| formula | case | functional | remark | result |
|---|---|---|---|---|
| OH-covered amorphous SiO2 (4.1 nm⁻²) | etch step (*O)2SiF(OH) + HF(g) → (*O)SiF2(OH) + *OH (HF breaking the Si-O back bond), site with one Si atom initially bonded to one F (1.59 Å) and three O (1.59, 1.61, 1.63 Å), 1.45 nm² surface cell | r²SCAN+rVV10 | not checked against measurements; one patch of a glass that a learned potential made; one site of one small amorphous model; the reference surface relaxed to a lower form; the surface is metastable, as it has a lower form | E_ads before reaction (negative = bound) -0.79 eV; reaction energy from the separated reactants to the product -0.42 eV; reaction energy from the separated reactants to the product, at the best site found -0.73 eV |
| H-Si(100) surface (2×1, 1 H on each dimer atom) | etch step (*Si)2(*SiH)SnH + HCl(g) → (*Si)2SnHCl + *SiH2 (HCl breaking the Sn-Si dimer bond; Sn in place of the reacting Si atom), simulation box with 1.18 nm² in-plane area | RPBE//r²SCAN+rVV10 | not checked against measurements | adsorption energy E_ads before reaction (negative = exothermic) 0.07 eV; reaction energy from separated reactants to product -0.19 eV |
| amorphous Si3N4 with 4.3 F and 4.3 NH per nm² | etch step (*N)SiF3 + H(g) → *N• + SiHF3(g) (H• breaking the last Si-N back bond, from the Si side; once the site has reacted with 2 HF), at a site with one Si that starts bonded to F at 1.57, F at 1.58, F at 1.58 and N at 1.67 Å, whose 1.67 Å bond breaks, 1.16 nm² cell | RPBE//r²SCAN+rVV10 | not checked against measurements; one patch of a glass that a learned potential made; one site of one small amorphous model; the surface is metastable, as it has a lower form | adsorption energy E_ads before reaction (negative = exothermic) -0.04 eV |
| clean Si(001)-2×1 | reaction H2O(g) → OH* + H* (dissociative adsorption) at the two atoms of one dimer (bare Ge and bare Ge), 2.36 nm² cell | HSE06-D3(BJ)//r²SCAN+rVV10 | not checked against measurements; the adsorbed state is at another site | E_ads before reaction (negative = bound) -0.87 eV |